DFT (r2SCAN) gives Na2ZnPt2O6 (space group C2/m) a m_h* along b of 2.7 m_0, a hole effective mass perpendicular to the bc plane of 5.1 m_0 and a c-axis hole effective mass of 14 m_0. DFT (r2SCAN) gives orthorhombic BaP₂O₆ (space group No. 19) a m_h* along b of 2.8 m_0, a c-axis hole effective mass of 13 m_0 and a m_h* (∥ a) of 31 m_0. DFT (r2SCAN) gives CaPdO(AsO4) (space group P-1) a hole effective mass at 5° from the b axis of 1.7 m_0, a m_h at 24° to [001] of 7.8 m_0 and an effective hole mass along a direction tilted 8° from the normal to the b–c plane of 17 m_0. r²SCAN+rVV10 gives orthorhombic BaErCuTe₂Se (space group No. 63) a m_h* (∥ a) of 0.28 m_0, a m_h* along b of 0.71 m_0 and a c-axis hole effective mass of 1.3 m_0. r²SCAN+rVV10 predicts that monoclinic (C₂H₁₀N₂)Br₂ (space group No. 12) has a hole effective mass m_h* at 5° from [100] of 4.4 m_0, a m_h* along b of 5.8 m_0 and a valence-band hole effective mass at an angle of 5° to the reciprocal axis c* of 7.3 m_0. DFT (r2SCAN) predicts that monoclinic NaBrO₄·H₂O (space group No. 15) has a m_h* along b of 3.7 m_0 and an effective hole mass along a direction tilted 18° from the normal to the b–c plane of 42 m_0. DFT (r2SCAN) predicts that monoclinic Gd₂NF₃ (space group No. 12) has a m_h* along b of 0.91 m_0 and a c-axis hole effective mass of 14 m_0. r²SCAN+rVV10 predicts that triclinic C₁₄H₁₀O₄N₂ (space group No. 2) has a hole effective mass along [110] of 6.2 m_0. r²SCAN+U predicts that tetragonal Gd₂Mo₂O₇ (space group No. 88) has a valence-band hole effective mass within the ab plane of 1.4 m_0 and a c-axis hole effective mass of 4.5 m_0. DFT (r2SCAN) predicts that rhombohedral Ca₄PtO₆ (space group No. 167) has a valence-band hole effective mass within the ab plane of 3.7 m_0 and a c-axis hole effective mass of 5.6 m_0. r²SCAN+rVV10 predicts that Rb2B2P2S9 (space group Pmn21) has a m_h* (∥ a) of 0.37 m_0, a m_h* along b of 14 m_0 and a c-axis hole effective mass of 18 m_0. r²SCAN+rVV10 gives monoclinic C₉H₁₆N₂O₆ (space group No. 9) a valence-band hole effective mass at an angle of 17° to the reciprocal axis c* of 4.6 m_0, a m_h* along b of 11 m_0 and a hole effective mass m_h* at 17° from [100] of 14 m_0. DFT (r2SCAN) predicts that monoclinic Ba₂YPuO₆ (space group No. 12) has a m_h* (∥ a) of 3.4 m_0 and a m_h* along b of 4.0 m_0. r²SCAN+rVV10 predicts that Ca2PaScBi4 (space group P2/m) has a hole effective mass at 5° from [101] of 0.59 m_0, a m_h* along b of 0.64 m_0 and a hole effective mass at 6° from [101̄] of 1.7 m_0. r²SCAN+rVV10 predicts that monoclinic NaPb₂NpBr₈ (space group No. 10) has a hole effective mass at 9° from [101] of 3.1 m_0 and a hole effective mass at 12° from [101̄] of 28 m_0. DFT (r2SCAN) predicts that rhombohedral HgRhF₆ (space group No. 148) has a valence-band hole effective mass within the ab plane of 10 m_0 and a c-axis hole effective mass of 12 m_0. r²SCAN+rVV10 predicts that orthorhombic Sr₄BiS₂ (space group No. 63) has a c-axis hole effective mass of 3.8 m_0, a m_h* along b of 7.0 m_0 and a m_h* (∥ a) of 10 m_0. DFT (r2SCAN) gives RbPdH (space group Cmcm) a c-axis hole effective mass of 0.56 m_0. r²SCAN+rVV10 gives monoclinic Sr₂YPaAs₄ (space group No. 10) a hole effective mass at 10° from [101] of 0.25 m_0, a m_h* along b of 0.56 m_0 and a hole effective mass at 9° from [101̄] of 3.0 m_0. r²SCAN+rVV10 predicts that orthorhombic Ba₂TaAs₃ (space group No. 64) has a m_h* (∥ a) of 0.12 m_0, a c-axis hole effective mass of 0.55 m_0 and a m_h* along b of 6.5 m_0. DFT (r2SCAN) gives α-TeO2 (space group P41212) a valence-band hole effective mass within the ab plane of 2.4 m_0 and a c-axis hole effective mass of 2.3 m_0. r²SCAN+U gives NiSnF6 (space group R-3) a valence-band hole effective mass within the ab plane of 48 m_0. r²SCAN+rVV10 gives orthorhombic Sr₂ScGaTe₅ (space group No. 36) a m_h* along b of 0.84 m_0, a m_h* (∥ a) of 0.90 m_0 and a c-axis hole effective mass of 1.2 m_0. r²SCAN+rVV10 predicts that monoclinic Na₂MgPuTe₄ (space group No. 10) has an effective hole mass along a direction tilted 7° from the normal to the b–c plane of 1.1 m_0, a m_h at 7° to [001] of 2.3 m_0 and a m_h* along b of 4.7 m_0.